First-principles data

With ωB97M-V//ωB97X-D3(BJ), we obtain for the gas-phase ion-pair formation e⁻ + SiMeCl → SiMe⁺ + Cl⁻ + e⁻ (remark: not checked against measurements) a thermodynamic threshold (T = 0 K) of 7.84 eV. Calculations on gaseous Ga(EtCp)Me2 (name: (ethylcyclopentadienyl)dimethylgallium) with ωB97X-D3(BJ) yield a zero point energy (ZPE) of 5.792 eV. Calculations on gaseous Ni(CO)(N2) (name: carbonyl(dinitrogen)nickel) with B2GP-PLYP-D3(BJ)//ωB97X-D3(BJ) (remark: not checked against measurements; the double hybrid and the other functionals disagree) yield an IP_vert of 8.86 eV and an adiabatic ionisation potential (AIP) of 8.73 eV. With LAK + Boltzmann transport with a constant relaxation time, we obtain for Sc2Ir (space group Fd-3m) (r2SCAN structure) (remark: the same calculation in r2SCAN missed its lab check on Hall coefficients for a constant mean free path) a normal Hall coefficient at 295 K (low field, negative for n-type conduction) of -5.29 ×10⁻¹⁰ m³/C. With RPBE on rescaled r2SCAN geometries, we obtain for a freestanding 1.04 nm (100) film of rhodium aluminide (space group Pm$\bar{3}$m) (7 atomic layers thick, Al-terminated top and bottom, current in the [010] direction at 300 K) (remark: not checked against measurements; the relaxation wasn't fully converged; functionals differ widely on its moments) a ballistic electrical conductance per unit transverse length of 10.8 G₀/nm, a ballistic Landauer conductance per cross-sectional area G/A of 0.789 ×10¹⁵ S/m², a ballistic conductance per area normalized to the bulk value of 1.65, an electrical conductivity normalized to the bulk value for the same constant relaxation time of 1.06 and a G↑/(G↑ + G↓) in the ballistic limit (↑ = majority spin) of 64 %. Calculations on the surface step H$_{2}$O* + Cl* → HCl* + OH* on the Al/Co-terminated (110) face of CoAl with optB88-vdW//rev-vdW-DF2 (remark: the same calculation in rev-vdW-DF2 missed its lab check) yield a reaction barrier referenced to the separately adsorbed reactants of 0.97 eV. With ωB97M-V//PBE0-D3(BJ), we obtain for the gas-phase reaction Hf(NHiPr)(NMe2)3 → Hf(NH2)(NMe2)3 + propene (remark: not checked against measurements) a ΔH_298K for the reaction of 69.3 kJ/mol, a Gibbs energy change on reaction at 298 K and 1 bar of 10 kJ/mol, a Gibbs energy change on reaction at 500 K and 1 bar of -32 kJ/mol and a Gibbs energy change on reaction at 700 K and 1 bar of -75 kJ/mol. With B2GP-PLYP-D3(BJ)//ωB97X-D3(BJ), we obtain for the gas-phase dissociative ionization e⁻ + CaMe2 → CaMe + CH3⁺ + 2 e⁻ (remark: not checked against measurements) a thermodynamic threshold (T = 0 K) of 11.79 eV. With HSE06 + Boltzmann transport with a constant mean free path, we obtain for CuHf$_{4}$Si$_{4}$ (space group C2/m) (r2SCAN-relaxed structure, b < c < a) (remark: the same calculation in r2SCAN missed its lab check) an orientationally averaged weak-field ordinary Hall coefficient at 295 K of 6.81 ×10⁻¹⁰ m³/C. With optB88-vdW//rev-vdW-DF2, we obtain for Mo(NH$_{2}$)Br$_{4}$ on β-Mo$_{2}$N(001) with both Mo and N atoms in the terminating layer (remark: the same calculation in rev-vdW-DF2 missed its lab check) an E$_{form}$ using solid Mo and HBr, NH$_{3}$ and H$_{2}$ gases as references of -7.95 eV. Calculations on the H-transfer step from adsorbed BHF to the Rh(211) surface, BHF* → BF* + H* with r2SCAN+rVV10//rev-vdW-DF2 (remark: the same calculation in rev-vdW-DF2 missed its lab check; the saddle is mainly another motion than the bond's breaking; the slab's lower magnetic state isn't used) yield a forward activation barrier from the adsorbed reactant of 0.03 eV. With r2SCAN ΔSCF, we obtain for a Ga atom (with a share of the trapped electrons; neighbours O at 1.90, 1.93 and 2.06 Å; nearest metal Zn at 2.67 Å; 3.5 Å from the defect) at an O vacancy holding one H (charge -1; as H on metal; the missing O was bonded to 2 Ga and 1 Zn; nearest metals Ga at 1.6 Å, Zn at 2.0 Å, In at 3.0 Å, Zn at 3.2 Å and Zn at 3.4 Å) in amorphous InGaZnO_x (In/Ga/Zn molar ratio 1/1/2) (remark: not checked against measurements; a learned potential made the glass; it may ionize in a larger cell; metals trap two of the electrons, and in HSE06 such forms are almost never as stable as charge +1; includes a lasting rearrangement of the glass; without the cell's charged background, about 0.2 eV higher per unit of positive charge) an E$_{B}$(Ga 2p) − ⟨E$_{B}$(Ga 2p, defect-free film)⟩ of -1.03 eV.